Simulation summary

crystal & space group & method & result \\
\hline
Li4HP5O15 & #2 & r²SCAN shifted to the HSE06 gap & absorption threshold for vertical transitions at α = 1 μm⁻¹ 8.48 eV; calculated absorption onset energy minus bandgap 0.50 eV; absorption threshold for vertical transitions at α = 10 μm⁻¹ 9.45 eV; coefficient of direct absorption for 589 nm light 0.00 per μm; ideal solar cell efficiency for a 0.5 μm thick absorber with direct absorption only 0.0 % \\
ZrAu9 & #12 & DFT (r2SCAN) & G 28.5 GPa; Young's modulus E 80.6 GPa; ν 0.41; mass per unit volume 17.3 g cm⁻³; incompressibility K 152 GPa; universal anisotropic index 0.90 \\
CsPdTc2O8 & #12 & DFT (r2SCAN) & principal component of the electric field gradient at the cesium site -10.2 ×10²¹ V/m²; ηQ(Cs) 0.41; magnitude of e²qQ/h at the Cs site 0.844 MHz; highest pure quadrupole resonance frequency of cesium 0.178 MHz; principal component of the electric field gradient at the technetium site 2.49 ×10²¹ V/m²; ηQ(Tc) 0.13 \\
KLaI4 & P2/m & r²SCAN+rVV10 & electron effective mass m* 2.60 m_e \\